First-principles data

Crystal & Space group & Case & Method & Remark & Result \\
\hline
solution-phase reaction S(O)$_{2}$(OH)(OOH) + GeH$_{4}$ → H$_{2}$SO$_{4}$ + GeH$_{3}$(OH) (solvent: water) & - & pure water as a continuum only, non-dissociated solutes at 1 mol/L & r2SCAN-D4/SMD//B3LYP-D4 & checked against only a few measurements & Δ$_{r}$G(25 °C) -365.7 kJ/mol \\
the reaction Al(hfac)(CH3)2* → Al(hfac)(CH3)* + CH3* on Rh(100) & - & hfac: hexafluoroacetylacetonate & r2SCAN+rVV10//rev-vdW-DF2 & this method puts whole depositions too far uphill & energy change of the surface reaction, each species adsorbed on its own -0.61 eV \\
elementary step Al(CH$_{3}$)$_{2}$Cl* → Al(CH$_{3}$)$_{2}$* + Cl* on CoAl(110) (Al/Co termination, PF$_{3}$ precoverage 3.3 nm⁻²) & - & 0.91 nm² of surface per periodic cell & harmonic transition-state theory on rev-vdW-DF2 & this method missed its lab check on clean surfaces' barriers; an adsorbate has partly split; the saddle is mainly another motion than the bond's breaking; may be too fast, as any rise to the separated fragments isn't counted & base-10 logarithm of the forward reaction rate constant in s⁻¹ at 200 °C 10.6; base-10 logarithm of the forward reaction rate constant in s⁻¹ at 300 °C 10.9; base-10 logarithm of the forward reaction rate constant in s⁻¹ at 400 °C 11.1 \\
gaseous TiMeCl & - & name: chloro(methyl)titanium & G0W0@ωB97X-D3(BJ)//ωB97X-D3(BJ) & not checked against measurements & negative of the energy of occupied level 7 relative to vacuum, counted from the highest, degenerate levels grouped 12.2 eV; negative of the energy of occupied level 8 relative to vacuum, counted from the highest, degenerate levels grouped 12.3 eV; negative of the energy of occupied level 9 relative to vacuum, counted from the highest, degenerate levels grouped 13.7 eV; negative of the energy of occupied level 10 relative to vacuum, counted from the highest, degenerate levels grouped 21.5 eV; negative of the energy of occupied level 11 relative to vacuum, counted from the highest, degenerate levels grouped 23.7 eV \\
SiMe2(NMe2)2 adsorbed on bare Pd(111) & - & coverage 0.95 per nm², intact & rev-vdW-DF2 & - & shortest bond from adsorbate N to surface Pd 2.31 angstrom \\
cobalt (0001) surface, bare before adsorption, with 4.8 × 10¹⁴ Cl atoms/cm² adsorbed & - & removal of one surface atom as Co(g), simulation cell with a 0.63 nm² cross-section parallel to the surface & rev-vdW-DF2//r2SCAN+rVV10 & not checked against measurements; an upper bound & removal energy at the easiest site found, with any ligands taken from the surface 6.18 eV \\
Ga-Zn-O in the amorphous phase (Ga:Zn at. ratio 1:2) & - & O atom (bonded to 3 Zn; 2.31 Å from the defect) at interstitial H (charge -1; as a hydroxyl; nearest metals Zn at 2.3 Å, Zn at 2.4 Å, Zn at 2.6 Å, Zn at 2.7 Å and Ga at 3.0 Å) & r2SCAN meta-GGA & such values missed their lab check; a learned potential made the glass; metals trap two of the electrons, and in HSE06 such forms are almost never as stable as charge +1; includes a lasting rearrangement of the glass & ¹⁷O quadrupolar coupling constant C_Q 4.84 MHz; electric-field-gradient (EFG) asymmetry η 0.22 \\
TiN & Fm-3m & cleavage through a sheet of Mo on Ti sites in the (100) plane, 2.79 Mo per nm² or 1 per 4 primitive cells of the plane, neutral cell, cut between atomic planes 2.12 Å apart, with Ti and N outermost on both sides & PBEsol on rescaled r2SCAN geometries & not checked against measurements & change in rigid work of separation per Mo atom relative to the pure crystal 0.18 eV; maximum traction under rigid separation (estimated at the r2SCAN peak-traction opening) 35.1 GPa; relative change in peak traction compared with the pure crystal, estimated at the r2SCAN peak opening 4.7 % \\
AlN(10$\bar{1}$0), clean surface & - & band of the umbrella of CH3 bonded to N (mixed with the antisymmetric deformation of CH3 bonded to N; 7 modes per cell) at the reacting site after the step Hf(NMe2)4 → Hf(NMe2)3* + NMe2*, cell covering 0.9 square nanometres & r2SCAN+rVV10 & the product may have lower forms & harmonic wavenumber of the lowest mode in the band 1385 cm^-1; highest harmonic frequency in the band 1455 cm^-1 \\
gaseous SnMe3(NiPr2) & - & name: (diisopropylamido)trimethyltin & B2GP-PLYP-D3(BJ)//ωB97X-D3(BJ) & not checked against measurements; the ion is at best metastable & adiabatic electron affinity E$_{ea}$ -0.58 eV; vertical detachment energy of the anion 0.86 eV \\
amorphous Al2O3 on amorphous In3GaZn2O8 & - & Al atom (bonded to 4 O at 1.73 to 1.85 Å; 2.1 Å from the defect's centre; 5.1 Å into the amorphous Al2O3 from the interface) at an O vacancy (charge +2; 5.2 Å into the amorphous Al2O3 from the interface) in a stack & r2SCAN ΔSCF on HSE06 geometries & atoms' shifts narrowly missed their lab check; one small model of the interface; includes a wider rearrangement of the stack; the frozen core made Al's shifts 12% off in test molecules; not converged with the cell's size & Al 2p core-level shift with respect to the mean binding energy in the interior of a-Al$_{2}$O$_{3}$ without the defect 0.62 eV \\
amorphous multicomponent oxide with In, Ga and Zn cations in a mole ratio of 2:1:3 & - & O atom (bonded to 1 In, 1 Ga and 1 Zn at 1.82 to 2.08 Å), melt-quench model no. 4, without defects & r2SCAN meta-GGA & such values missed their lab check; a learned potential made the glass & ¹⁷O quadrupolar coupling constant C_Q 4.83 MHz; electric-field-gradient (EFG) asymmetry η 0.34 \\
4H-SiC & - & C$_{i}$–Mg$_{Si}$ complex, 4H polytype, charge +1, spin 1/2, on the quasi-cubic site of Si, about Cs symmetry, nucleus: Si with 4 C at 1.87 to 1.88 Å, 2.52 Å from the atom with the most spin, mean of 2 alike & DD-PBE0 on HSE06 geometries & - & Voronoi atomic spin population ρ 0.024 electrons \\
rutile-type SnO$_{2}$(110) slab with 2.3 HBr per nm² adsorbed on its originally bare surface & - & simulation cell with a 1.29 nm² cross-section parallel to the surface & HSE06//r2SCAN+rVV10 & sensitive to the slab's thickness & vacuum level shift relative to the unmodified surface, referenced to the electrostatic potential deep in the slab -0.11 eV \\
the aqueous cleavage of the Si-O bond of Si(CH3)3-OH (a cluster model of a low-k organosilicate) by water (helped by H3PO4) & - & 3 further explicit waters, etchant at 1 mol/L, associative path & ωB97M-V/SMD//B3LYP-D4 & this method missed its lab check & electronic energy change on forming the reactant complex from the isolated reactants -33.8 kJ/mol; ΔE$_{elec}$ of TS1 (Si–O formation, H transfer) vs. separated reactants 15.4 kJ/mol; electronic energy of the adduct intermediate relative to the separated reactants 11.6 kJ/mol; relative electronic energy of transition state 2 (Si-O scission and H transfer, separated reactants as zero) 15.8 kJ/mol; electronic energy of the product complex relative to the isolated reactants -37.7 kJ/mol \\
amorphous Ga-Zn oxide (Ga:Zn = 5:1) & - & O atom (bonded to 3 Ga and 1 Zn at 1.87 to 2.49 Å), defect-free, quenched sample 8 & r2SCAN meta-GGA & such values missed their lab check; a learned potential made the glass & ¹⁷O quadrupolar coupling constant C_Q 3.97 MHz; electric-field-gradient (EFG) asymmetry η 0.23 \\
Ni$_{2}$Si & Pnma & Be diffusion via vacancies, substitutional on the Ni site, paired with a Ni vacancy, b < a < c setting & optB86b-vdW on r2SCAN geometries & not checked against measurements; activation energies built on it missed their lab check & diffusion barrier along [010] 1.13 eV; upper bound on the migration barrier within the (001) plane 1.37 eV; upper-bound activation energy for migration in three dimensions 1.37 eV; highest transition-state energy among the impurity hops, referenced to the ground-state impurity–vacancy complex 1.05 eV \\
interstitial H near the interface of HfO2 on Ga-terminated GaAs(001) & - & 0.1 Å into the amorphous HfO2 from interface 2, the lower cation-terminated (001) face of GaAs against HfO2, bonded to 1 O at charge +1, bonded to 1 Ga + 1 Hf at charge -1 & HSE06 hybrid DFT & one site in one model; a metastable level; the H stays a proton, with its electrons on the stack's own atoms; this method missed its lab check; includes rebonding & defect transition level above the valence band of GaAs for charge 0 → -1, without lattice relaxation after the transition 1.56 eV; energy gained by relaxing the defect in charge state -1 from the geometry of charge state 0 0.98 eV; ΔQ between the relaxed geometries of charge states 0 and -1 14.1 amu^½ Å \\
Hf$_{0.5}$Zr$_{0.5}$O$_{2}$:(Sc,Mo) in the polar Pca2₁ phase, on 12.5% and 6.25% of cation sites respectively & - & no applied stress, one SQS realization with cell contents Hf$_{13}$Zr$_{13}$Sc$_{4}$Mo$_{2}$O$_{64}$ & HSE06 hybrid DFT & - & average low-frequency dielectric constant at constant strain 25.1; low-frequency dielectric constant along [100], the long axis, at constant strain 19.7; strain-clamped static dielectric constant ε$_{bb}$ 27.3; static dielectric constant parallel to the polarization axis c at constant strain 28.3 \\
adsorbed AlBrI$_{2}$ on the Al-terminated ZrAl$_{3}$(110) slab in the D0₂₃ structure & - & - & detailed balance with unit sticking on optB88-vdW//rev-vdW-DF2 & the same calculation in rev-vdW-DF2 missed its lab check on binding energies; some starts fell apart, so it may be short-lived & desorption rate constant at 200 °C, log10(k/s⁻¹) -8.6; desorption rate constant at 300 °C, log10(k/s⁻¹) -4.2; desorption rate constant at 400 °C, log10(k/s⁻¹) -1.0 \\
C & Fd$\bar{3}$m & H$_{i}$–S$_{C}$ complex, most stable geometry for each charge state & HSE06 hybrid DFT & - & relaxation volume in charge state 0 10.3 Å^3; min. slope of formation energy vs. (001) biaxial tensile strain across orientational variants of the defect, charge 0 -626 meV/%; maximum dE_f/dε over defect orientations for biaxial tensile strain in the (001) plane, charge state 0 -486 meV/%; lowest slope of formation energy vs. tensile strain among defect orientations, uniaxial stress along [110], charge 0 -469 meV/%; rate of change of the formation energy with uniaxial-stress tensile strain along [110], q = 0, highest value over orientations -151 meV/% \\
InGaZnO$_{4}$ & P2/m & W$_{In}$–Sn$_{In}$ complex, ordered cation arrangement, In site with 6 O at 2.19 Å average plus In site with 6 O at 2.19 Å average, magnetization 1 μB in charge state +3, 2 μB in charge state +2, metastable geometry in charge state +2 & DD-r2SCAN & the pair isn't bound at some charges; such values missed their lab check & structural relaxation energy of the q = +3 state from the atomic positions of the q = +2 state 1.10 eV; Huang–Rhys factor on the q = +3 potential energy surface, starting from the q = +2 structure 23; effective vibrational quantum ħΩ at charge +3 along the generalized coordinate Q between charge states +3 and +2 43 meV; structural relaxation energy of the q = +2 state from the atomic positions of the q = +3 state 1.09 eV; Huang–Rhys factor on the q = +2 potential energy surface, starting from the q = +3 structure 24; effective vibrational quantum ħΩ at charge +2 along the generalized coordinate Q between charge states +3 and +2 41 meV \\
uncovered β-Ga$_{2}$O$_{3}$ (010) surface & - & ordered monolayer of the sulfonic acid C12H26O3S (R-SO3H → RSO3* + H*, R = dodecyl, H* on a surface anion) & rev-vdW-DF2 & this kind of calculation missed its lab check & most favourable monolayer density in terms of energy per molecule (of 1.46, 2.91 and 4.37) 1.46 molecules/nm² \\
a bilayer of WSSe (S-W-Se from the bottom) on WSSe (Se-W-S from the bottom) in AbA BcB stacking & - & under a vertical pressure of 8 GPa, sites lettered from the bottom, anions in capitals & HSE06 on r2SCAN+rVV10 geometries & not checked against measurements & computed E$_{gap}$ 1.01 eV \\
ordered Mg$_{0.125}$Zn$_{0.875}$Se & F$\bar{4}$3m & Li$_{Mg}$, ordered phase of the alloy & HSE06 hybrid DFT & a further charge may be stable; not checked against measurements & q$_{max}$ (stable charge states) 1 e; lowest value of q among the stable charge states -1 e \\
F-substituted hydroxylated MgO(111) (13.1 bridging OH/nm² before substitution, 9.8 OH/nm² replaced) & - & simulation cell with a 0.92 nm² cross-section parallel to the surface & r2SCAN+rVV10 & - & broken back-bond count per simulation cell 0 \\
amorphous In-Zn oxide (In:Zn = 1:1) & - & O atom (bonded to 2 In and 2 Zn; 3.12 Å from the defect) at an O vacancy holding one H (charge -1; as H on metal; the missing O was bonded to 1 In and 2 Zn; nearest metals Zn at 1.7 Å, In at 1.9 Å, Zn at 2.0 Å, Zn at 3.1 Å and Zn at 3.4 Å) & r2SCAN meta-GGA & such values missed their lab check; a learned potential made the glass; it may ionize in a larger cell; metals trap two of the electrons, and in HSE06 such forms are almost never as stable as charge +1 & ¹⁷O quadrupolar coupling constant C_Q 2.51 MHz; electric-field-gradient (EFG) asymmetry η 0.51 \\
Ta$_{2}$C & P$\bar{3}$m1 & interstitial Sb (Sb$_{i}$) diffusion & PBEsol on r2SCAN geometries & not checked against measurements & migration energy in the (001) plane 3.28 eV; upper-bound activation energy for migration in three dimensions 4.18 eV; solution energy at the highest saddle point, relative to bulk Sb 11.28 eV; true interstitial energy above the ground-state configuration on a host lattice site 1.10 eV; migration barrier for purely interstitial diffusion, without occupying a host lattice site 2.18 eV \\
gaseous TeH(NiPr2) & - & name: (diisopropylamido)hydridotellurium & ωB97M-V//ωB97X-D3(BJ) & not checked against measurements; the ion is at best metastable & adiabatic ionization energy (AIE) 7.14 eV \\
gaseous TiCl4(PMe3) & - & name: tetrachloro(trimethylphosphine)titanium & G0W0@ωB97X-D3(BJ)//ωB97X-D3(BJ) & not checked against measurements & negative of the energy of occupied level 13 relative to vacuum, counted from the highest, degenerate levels grouped 18.6 eV; negative of the energy of occupied level 14 relative to vacuum, counted from the highest, degenerate levels grouped 23.3 eV; negative of the energy of occupied level 15 relative to vacuum, counted from the highest, degenerate levels grouped 23.8 eV; negative of the energy of occupied level 16 relative to vacuum, counted from the highest, degenerate levels grouped 24.3 eV; negative of the energy of occupied level 17 relative to vacuum, counted from the highest, degenerate levels grouped 24.7 eV; negative of the energy of occupied level 18 relative to vacuum, counted from the highest, degenerate levels grouped 25.1 eV \\
amorphous multicomponent oxide with In, Ga and Zn cations in a mole ratio of 1:1:4 & - & Zn atom (neighbours O at 1.90, 1.94 and 1.99 Å; H at 1.75 Å; nearest metal Zn at 2.83 Å; 1.75 Å from the defect) at an O vacancy holding one H (charge 0; as H on metal; the missing O was bonded to 1 In and 2 Zn; nearest metals Zn at 1.8 Å, Zn at 1.9 Å, In at 2.5 Å, Zn at 2.8 Å and In at 3.0 Å) & HSE06 on r2SCAN geometries & a learned potential made the glass; this form is never the stable one in HSE06 & s-channel spin population in the atom's projector augmented-wave sphere 0.002 electrons; on-site p spin magnetisation within the PAW radius 0.004 electrons; on-site d spin population (PAW sphere) 0.005 electrons \\
the reaction Ru(CH2CHCH2)2(cod)* → Ru(CH2CHCH2)(CH2CCH2)(cod)* + H* on Ru(0001) precovered with 1.9 CH2CHCH2 per nm² & - & 1.59 nm² cell, cod: 1,5-cyclooctadiene & harmonic transition-state theory on RPBE//rev-vdW-DF2 & may be too fast, as any rise to the separated fragments isn't counted; the reactant is unbound in this method, so this means little & base-10 logarithm of the forward reaction rate constant in s⁻¹ at 200 °C 6.6; base-10 logarithm of the forward reaction rate constant in s⁻¹ at 300 °C 7.8; base-10 logarithm of the forward reaction rate constant in s⁻¹ at 400 °C 8.7 \\